Simulation summary

We ran evGW0@PBEsol on Sc2InN3 [No. 164] (ε_[0001] = -0.5%, uniaxial) and found that its calculated min. direct gap is 3.477 eV.

When K2TiCl2I4 [No. 12] is calculated with HLE16, the calculated min. direct gap is 0.868 eV.

When Cu5Mg [No. 155] is calculated with r2SCAN, the c-axis resistivity scaling figure of merit (ρ_0λ) is 7.914 10⁻¹⁶ Ω m².

When Sr2AgHg [Amm2] is calculated with PBEsol, the enthalpy of formation is -0.42 eV per atom.

When Ge3C [R3m] is calculated with HSE06, the density of states N(E) averaged over approximately E_F ± 0.2 eV is 0.104 states/eV per atom.

We ran LDA on ordered InP0.5Sb0.5 [No. 122] and found that its volume is 28.9 Å³ per atom.

When GaAl3As3Sb [No. 8] (-1% biaxial strain parallel to (100)) is calculated with GFN1-xTB (tight binding), the volume is 22.9 Å³ per atom.

We ran PBEsol on CaPbZr2O6 [No. 44] and found that its calculated electronic band gap is 3.19 eV.

We ran r2SCAN on CaCo2O6 [P-31m] (+1.5% uniaxial strain along [11-20]) and found that its net spin moment is 0.44 Bohr magnetons per atom.

We ran r2SCAN on NaCuAl2O4 [No. 166] (periodic 1/1 multilayer) and found that its volume is 9.3 Å³ per atom.

We ran r2SCAN on Cd3HgS3Te [Pmm2] and found that its lowest zone-center optical phonon frequency (negative if imaginary) is 15.97 1/cm.

When ZrTiN2O [No. 42] is calculated with r2SCAN, the ρ is 3.821 g/cm^3, the average nearest-neighbour interatomic distance is 1.931 Å, the Zr–neighbour distance averaged over the 5 closest atoms is 2.091 Å and the Ti–neighbour distance averaged over the 5 closest atoms is 1.997 Å.

We ran PBEsol on Cu3AgBr4 [No. 215] and found that its electron effective mass is 0.11 m₀.

When SbAsN6 [No. 146] is calculated with PBEsol, the electron effective mass is 0.53 m₀.

When PdNi8 [No. 139] is calculated with PET-OMat-S (machine-learned potential), the bulk modulus B is 197 GPa.

When CsS [No. 187] is calculated with RS-DDH, the calculated min. direct gap is 4.111 eV.